{"compound": "clean Si0.5Ge0.5(100)-p(2×2) with buckled dimers", "system": "surface Si atom (bonded to Si and 2 Ge, and to F of the adsorbate; 0.4 Å below the adsorbate-free surface's top heavy atom) beside reacted SF6 (split into F3S (on Ge), F (on Ge) and 2 × F (on Si)), adsorbate coverage of 0.82 per nm²", "method": "r²SCAN+rVV10", "remark": "one random arrangement of the alloy; other products may be lower", "d_Si-Si [Å]": 2.36, "smallest bond length d(Si–Ge) [Å]": 2.39, "length of the longest silicon–germanium bond [Å]": 2.46, "Si–F bond length to the adsorbate [Å]": 1.60}